First-principles data

Task: estimate the r2SCAN result for francium uranium tantalum oxide (FrUTaO6) [P21] (spin polarisation off).
Answer: formation enthalpy -3.08 eV/atom

Task: estimate the r2SCAN result for PbHg2F6 [Immm].
Answer: formation enthalpy -1.93 eV/atom

Task: estimate the r2SCAN result for ScTc [Pmma].
Answer: formation enthalpy -0.03 eV/atom

Q: What does r2SCAN give for CsBa2H2I3 [P4mm]?
A: The formation enthalpy is -1.48 eV/atom.

Q: What does r2SCAN give for intermetallic Mg2Al [P-62m]?
A: The formation enthalpy is 0.01 eV/atom.

Q: What does r2SCAN give for Zn2Pt3O8 [P4332]?
A: The formation enthalpy is -0.87 eV/atom.

Task: estimate the r2SCAN+D4 result for tungsten oxide (WO3) [P4/nmm].
Answer: formation enthalpy -2.32 eV/atom
In experiments on WO3 (yellow, P21/c), the formation enthalpy is -2.177 eV/atom (298 K).

Task: estimate the r2SCAN+rVV10 result for potassium telluride (K2Te) [P-62m].
Answer: formation enthalpy -1.20 eV/atom

Q: What does r2SCAN+rVV10 give for calcium lutetium telluride (CaLuTe2) [R-3m]?
A: The formation enthalpy is -1.59 eV/atom.

Q: What does r2SCAN give for Hf2Zr3Si3B [P63/mcm]?
A: The formation enthalpy is -0.85 eV/atom.

Q: What does r2SCAN+rVV10 give for intermetallic Nb2Cd [Fmmm]?
A: The formation enthalpy is 0.05 eV/atom.

Task: estimate the r2SCAN+rVV10 result for chalcopyrite-type CuPN2.
Answer: formation enthalpy -0.33 eV/atom

Task: estimate the r2SCAN result for intermetallic Mg2CuAl3 [R-3m].
Answer: formation enthalpy -0.10 eV/atom

Task: estimate the r2SCAN+rVV10 result for Hg3Te2Br2 [I213].
Answer: formation enthalpy -0.41 eV/atom

Task: estimate the r2SCAN+rVV10 result for zinc titanium tin oxide (Zn2TiSnO6) [R3].
Answer: formation enthalpy -2.24 eV/atom

Task: estimate the r2SCAN+D4 result for GaOF [Pnma].
Answer: formation enthalpy -2.46 eV/atom

Task: estimate the r2SCAN result for gold sulfide (Au2S) [Pn-3m].
Answer: formation enthalpy -0.11 eV/atom

Task: estimate the r2SCAN+rVV10 result for NaAlS2 [R-3m].
Answer: formation enthalpy -1.40 eV/atom

Task: estimate the PBEsol result for anhydrite (CaSO4) [Cmcm].
Answer: formation enthalpy -2.31 eV/atom
Experiment gives CaSO4 (Cmcm) a formation enthalpy of -1434.1 kJ/mol (insoluble form, 298 K).

Task: estimate the r2SCAN+rVV10 result for ordered Cs0.4Li0.6I [C2/m].
Answer: formation enthalpy -1.54 eV/atom

Q: What does r2SCAN+rVV10 give for zinc selenide (ZnSe6) [C2]?
A: The formation enthalpy is -0.15 eV/atom.

Q: What does r2SCAN+rVV10 give for BeNH [P4/nmm]?
A: The formation enthalpy is -0.90 eV/atom.

Task: estimate the r2SCAN+rVV10 result for Ca3CTe [Pm-3m].
Answer: formation enthalpy -0.71 eV/atom

Task: estimate the r2SCAN+D4 result for Li2BiO2(OH) [P21/m].
Answer: formation enthalpy -1.62 eV/atom

Task: estimate the r2SCAN result for thallium tantalum fluoride (TlTaF6) [R-3].
Answer: formation enthalpy -3.21 eV/atom

Q: What does r2SCAN+rVV10 give for Tl2Ni3IrTe6 [P-3m1]?
A: The formation enthalpy is -0.25 eV/atom.

Task: estimate the r2SCAN result for PdPt4Cd4 [I4/mmm].
Answer: formation enthalpy -0.33 eV/atom

Task: estimate the r2SCAN result for HgHf(BO3)2 [R-3].
Answer: formation enthalpy -2.50 eV/atom

Task: estimate the r2SCAN+D4 result for LaAsS [Pnma].
Answer: formation enthalpy -1.93 eV/atom

Q: What does r2SCAN give for calcium tin nitride (CaSnN2) [Pna21]?
A: The formation enthalpy is -0.58 eV/atom.

Task: estimate the r2SCAN result for intermetallic Mg3Hg2Ga [Pmma].
Answer: formation enthalpy -0.18 eV/atom

Q: What does r2SCAN give for zirconium tin oxide (Zr5Sn3O) [P63/mcm]?
A: The formation enthalpy is -1.14 eV/atom.